r2SCAN ΔSCF on r2SCAN+rVV10 geometries predicts that a C atom (in a molecule with no bond to the surface; bonded to 3 F and C; one of 2 alike) of intact adsorbed hexafluoroacetylacetone (enol) on amorphous SiO2 surface with Si-CH3 species at an areal density of 4.1 nm⁻² (surface coverage 0.69 nm⁻²) (remark: not checked against measurements; one small patch, and a learned potential made the glass; at best metastable, as a reacted form is lower) has a core-level C 1s binding-energy shift (relative to C bonded to 3 F and C in gaseous Hhfac, a mean over 2 such atoms) of -1.35 eV, an initial-state part of the C 1s shift (relative to C bonded to 3 F and C in gaseous Hhfac, a mean over 2 such atoms) of -0.53 eV and a final-state (screening) part of the C 1s shift (relative to C bonded to 3 F and C in gaseous Hhfac, a mean over 2 such atoms) of -0.82 eV.
r2SCAN-D4/SMD//B3LYP-D4 gives the aqueous cleavage of the Ti-N bond of Ti(NH2)3-NHTi(NH2)3 (a cluster model of a nitrogen-rich nitride of Ti) by HF with H3O⁺ (extra explicit H2O: 3, etchant: 1 mol/L, preassociated, pathway: metal binds incoming ligand first) (remark: this method missed its lab check; the change with temperature is unreliable; the metal has fewer neighbors than in many solids, so may react far more easily than its film; the metal may hold too few waters; ωB97M-V's barriers on metals are below measured ones; forms with a further bridge, which can be much lower, were left out) a log10 of the Eyring rate per bond in s⁻¹ (80 °C, 1 mol/L of preassociated etchant) of 6.3.